Simulation summary

We ran PET-MAD on a (001) slab of tetragonal neodymium nickel ruthenium phosphide NdNiRuP2 in P4/nmm and found that its MLIP transition-state energy for CO dissociation on MLIP-relaxed structures is -1.55 eV, its MLIP molecular adsorption energy of CO (MLIP-relaxed structures) is -2.40 eV and its dissociative adsorption energy of CO with fragments on neighboring sites, relaxed and evaluated with a machine-learned potential is -2.73 eV.
When a (001) slab of tetragonal neodymium nickel ruthenium antimonide NdNiRuSb2 in P4/nmm is calculated with PET-MAD, the MLIP transition-state energy for CO dissociation on MLIP-relaxed structures is 0.84 eV, the MLIP molecular adsorption energy of CO (MLIP-relaxed structures) is -0.78 eV and the dissociative adsorption energy of CO with fragments on neighboring sites, relaxed and evaluated with a machine-learned potential is -0.23 eV.